Computed values

Crystal & System & Method & Remark & H binding energy (positive if bound) relative to interstitial H 5.4 Å into amorphous SiO$_2$, Fermi level at the VBM of Si$_{0.75}$Ge$_{0.25}$ [eV] \\
\hline
O vacancy with added H near the interface of SiO$_2$ on Si$_{0.75}$Ge$_{0.25}$(001) strained to Si & 0.4 Å into the amorphous SiO2 from interface 1 & r2SCAN meta-GGA & one site in one model; not checked against measurements & 1.11 \\